According to PBE, Ti3Fe9Si4 (Pm-3m) has a net magnetization of 0.25 μB/atom.
At the r2SCAN+rVV10 level, TlOBr (Pmmn) shows a density ρ of 7.27 g/cm³, an energy relative to competing phases of -5 meV atom⁻¹ and a cohesive energy per atom of 2.96 eV atom⁻¹.
According to r2SCAN, LaRu2P2 (I4/mmm) (no spin) has a V/N of 17.8 Å^3/atom.
According to r2SCAN, Rb2NaGdCl6 (P21/c) (remark: the magnetic order is undecided) has a maximum magnetic moment on an individual atom of 6.94 μB, a saturation magnetisation μ_0M_s of 0.27 T and a FM stabilisation energy against the most favourable competing order of 0.0 meV per magnetic atom.
According to r2SCAN+rVV10, K$_2$Ti(BO$_3$)$_2$ (R-3m) has a formation energy per atom of -2.77 eV atom⁻¹.
According to PBE, LuTaO$_4$ (P2$_1$) has a density ρ of 10.09 g/cm³, an energy relative to competing phases of 72 meV atom⁻¹ and a cohesive energy per atom of 7.28 eV atom⁻¹. When LuTaO4 (phase not stated) is measured, the density is 9.75 g/cm³.
At the r2SCAN level, TlYI$_4$ (P2$_1$/c) shows a theoretical direct band gap of 3.28 eV.
At the HSE06 level, RbAg$_3$Te$_2$ (C2/m) shows a theoretical band gap of 0.96 eV.
At the PBE level, a (1 1 0) slab of antiperovskite Ba$_3$SnO (different surface termination) shows a surface energy σ of 0.73 J/m^2.
According to r2SCAN+rVV10, CsW$_2$O$_6$ (Fd-3m) has a formation energy per atom of -2.38 eV atom⁻¹.
According to r2SCAN+rVV10, Ti$_2$Nb$_4$C (C2/m) has a theoretical band gap of 0.00 eV.
At the r2SCAN level, MgRhB (F-43m) shows a V/N of 13.9 Å^3/atom.